First-principles data

compound	theory	result
Pt$_{3}$Ag/Rh(111) at 100 °C	VASP (RPBE)	d-band center ε$_{d}$ -2.26 eV; energy of the most favorable exchange with the second layer 0.44 eV; M–CO stretching frequency of atop CO 474 1/cm; desorption temp. 298 K; fractional coverage of CO 0.25 ML
Pt$_{3}$Sn/Ru/Pt(111) under −2% strain at 100 °C	our DFT code (PBE)	d-band center ε$_{d}$ -2.90 eV; energy of the most favorable exchange with the second layer 0.55 eV; E$_{ads}$(CO) -1.03 eV; C-O stretch freq. (CO, top site) 2059 1/cm; fractional coverage of CO 0.25 ML
Pd$_{3}$Au on Pd(111) at 180 °C and −2% strain	VASP (RPBE)	d-band center ε$_{d}$ -1.61 eV; energy of the most favorable exchange with the second layer 0.42 eV; E$_{ads}$(CO) -1.49 eV; fractional coverage of CO 0.35 ML
Pt$_{3}$In/Re/Pd(111) under +2% strain at 50 °C	our DFT code (PBE)	d-band center ε$_{d}$ -2.82 eV; energy of the most favorable exchange with the second layer 0.44 eV; E$_{ads}$(CO) -1.18 eV; M–CO stretching frequency of atop CO 443 1/cm; C-O stretch freq. (CO, top site) 2042 1/cm
rhodium (111) facet subjected to a strain of +2%	RPBE	d-band center ε$_{d}$ -1.69 eV; energy of the most favorable exchange with the second layer 0.00 eV; height of OH above the scaling line 0.01 eV
Rh-covered Ir(111) at a strain of +1%	VASP (RPBE)	d-band center ε$_{d}$ -1.77 eV; energy of the most favorable exchange with the second layer -0.01 eV; overpotential for O₂ reduction 1.27 V; η(HER) 0.17 V
Pt/Re/Ru(0001), 200 °C	RPBE	d-band center ε$_{d}$ -2.95 eV; energy of the most favorable exchange with the second layer 0.27 eV
Pd3Cu/Ir(111) at +1.5% strain, 180 °C	VASP (RPBE)	d-band center ε$_{d}$ -1.91 eV; energy of the most favorable exchange with the second layer 0.50 eV; M–CO stretching frequency of atop CO 427 1/cm; desorption temp. 358 K
Au$_{3}$Pd/Re/Ir(111) under +2% strain at 90 °C	our DFT code (PBE)	d-band center ε$_{d}$ -3.96 eV; energy of the most favorable exchange with the second layer 0.86 eV; M–CO stretching frequency of atop CO 397 1/cm; fractional coverage of CO 0.25 ML
Pd$_{3}$Pt/Ag/Pd(111) under −1% strain at 50 °C	VASP (RPBE)	d-band center ε$_{d}$ -1.49 eV; energy of the most favorable exchange with the second layer 0.23 eV; E$_{ads}$(CO) -1.46 eV; fractional coverage of CO 0.49 ML
Au3Pd/Pd/Ag(111) at +2% strain, 150 °C	our DFT code (PBE)	d-band center ε$_{d}$ -2.86 eV; energy of the most favorable exchange with the second layer 0.18 eV; E$_{ads}$(CO) -1.52 eV; M–CO stretching frequency of atop CO 444 1/cm; C-O stretch freq. (CO, top site) 2059 1/cm
Ni$_{3}$Pd on Ni(111) with an applied strain of −1.3%	our DFT code (PBE)	d-band center ε$_{d}$ -1.60 eV; energy of the most favorable exchange with the second layer 0.70 eV; height of OH above the scaling line 0.01 eV; overpotential for O₂ reduction 1.45 V
Pd/Rh/Ir(111) (ε = +1.5%)	VASP (RPBE)	d-band center ε$_{d}$ -1.86 eV; energy of the most favorable exchange with the second layer 0.50 eV; height of OH above the scaling line 0.05 eV; overpotential for O₂ reduction 0.724 V
Pt/Ru(0001) at −2% strain, 150 °C	our DFT code (PBE)	d-band center ε$_{d}$ -2.86 eV; energy of the most favorable exchange with the second layer 0.44 eV; M–CO stretching frequency of atop CO 502 1/cm; desorption temp. 373 K; fractional coverage of CO 0.25 ML
Ag$_{3}$Cu/Re/Os(0001) under −0.2% strain at 190 °C	VASP (RPBE)	d-band center ε$_{d}$ -4.19 eV; energy of the most favorable exchange with the second layer 2.31 eV; E$_{ads}$(CO) -0.568 eV; M–CO stretching frequency of atop CO 369 1/cm; C-O stretch freq. (CO, top site) 2004 1/cm
Pd/Ru(0001) surface	VASP (RPBE)	d-band center ε$_{d}$ -2.08 eV; energy of the most favorable exchange with the second layer 1.00 eV; height of OH above the scaling line -0.06 eV; overpotential for O₂ reduction 0.789 V; η(HER) 0.01 V